DFT results

## Zn2PtO4 (zinc platinum oxide) (space group Cmmm)
DFT (r2SCAN) results
mean electron effective mass: 0.30 electron masses

## LiCd2InSe4 (lithium cadmium indium selenide) (space group I-42m), -3% biaxial strain in the (001) plane
DFT (PBEsol) results
mean electron effective mass: 0.12 electron masses

## CsAcTe2 (cesium actinium telluride) (space group P63/mmc)
SCAN+rVV10 results
mean electron effective mass: 0.50 electron masses

## C4H6N4O3S2 (space group P-1), at 2 GPa
rVV10 results
remark: doubtful: the cell isn't fully relaxed
mean electron effective mass: 2.47 electron masses

## Hf2SnS5Se (space group P3m1), +3% biaxial strain in the (0001) plane
rev-vdW-DF2 results
mean electron effective mass: 0.62 electron masses

## NaAg2AlF6 (sodium silver aluminum fluoride) (space group Fm-3m), at 1.5 GPa
DFT (PBEsol) results
mean electron effective mass: 0.45 electron masses

## Cd5Be3S7Te (space group Cm), -2% uniaxial strain along [010]
DFT (r2SCAN) results
mean electron effective mass: 0.22 electron masses

## Sn2Zr2S7Se (space group P3m1)
DFT (LDA) results
mean electron effective mass: 0.58 electron masses

## KIBr (space group Cm)
hybrid DFT (HSE06) results
remark: doubtful
mean electron effective mass: 0.35 electron masses

## Zr3GeO8 (space group I-42m), at 3 GPa
WC results
mean electron effective mass: 1.24 electron masses

## Pb5S2SeTe2 (space group I4mm), +2.4% biaxial strain in the (110) plane, other dimensions held
LAK results
mean electron effective mass: 1.25 electron masses

## C8H18N2O4 (space group C2/m), at 4 GPa
optB86b-vdW results
remark: doubtful
mean electron effective mass: 1.88 electron masses